First-principles data

formula; symmetry; system; theory; remark; result
Ca2SnS4 (calcium tin sulfide); Pbam; (100) surface plane, slab thickness = 14.1 Å; HSE; -; E_vac − E_CBM 4.55 eV
Cd7SSe2Te4; Cm; V(Cd)⁰ (site 3 of 7), supercell of 28 atoms; HSE; doubtful: the run may have ended in a false, metastable or unconverged electronic or spin state; "theoretical widest gap in the density of states around EF 1.297 eV; theoretical occupied-unoccupied gap 0.000 eV"
HfPdCu; -; (110) film, about 7 Å thick, with Co for the outermost Cu; DFT-LDA; -; "density of states N(E) averaged over approximately EF ± 0.2 eV 0.981 states/eV per atom; near-EF spin polarization -48.52 %; largest local magnetic moment (spin contribution) 0.955 μB"
Ta5VSn2 intermetallic; P-4m2; Mo(V), 1 out of 4; OFR2; -; density of states N(E) averaged over approximately EF ± 0.4 eV 1.019 states/eV per atom
Mg7Zn2Al2; C2/m; (010) surface, 8.2 Å film; r²SCAN; -; E_vac − EF 3.51 eV
SnGeTe3; Ima2; (010) surface, 12.6 Å film; GGA-PBEsol; -; "mean nearest-neighbour (NN) spacing 2.812 Å; slab thickness between the outermost nuclei 10.12 Å; shortest interatomic distance d_min 2.718 Å"
ordered In0.25Al0.75Sb0.25As0.75; Pmm2; -; HSE; -; volume per atom 25.7 Å³/atom
TiGeO4; Pmmm; N substituting for O (next to 3 Ge), 3.12% N; r2SCAN+D3(BJ); -; "cell spin magnetic moment 1 μB; largest local magnetic moment (spin contribution) 0.745 μB"
ordered In0.75Ga0.25Te0.375Se0.375S0.25; Cm; -; HSE06+D3(BJ); doubtful: it includes the strain energy of another functional's geometry; ΔE_mix vs. R3m In3GaSe3S and R3m In3GaTe3S 6.176 meV/atom
Sc3Cu4Sn2 intermetallic; P31m; Zn(Cu) (9-fold site), 1 out of 12; GGA-PBEsol; -; density of states N(E) averaged over approximately EF ± 0.4 eV 0.558 states/eV per atom
ordered Sn0.8Ge0.2S0.8Se1.2; Cm; nanosheet, 2 layers thick; DFT-LDA; -; mh* (harmonic average over directions) 0.341 mₑ
ordered In0.25Ga0.5Al0.25Se; P3m1; Pb(Al) (next to 1 In and 3 Se), 1 out of 6; BEEF-vdW; doubtful; "cell spin magnetic moment 0.194 μB; largest local magnetic moment (spin contribution) 0.024 μB"